Cu2GaBSe4(101) surface in #82 by r²SCAN+rVV10 → surface energy per unit area 0.6 J/m2
V3C(10-11) surface in #182 by r2SCAN → surface energy per unit area 2.8 J/m2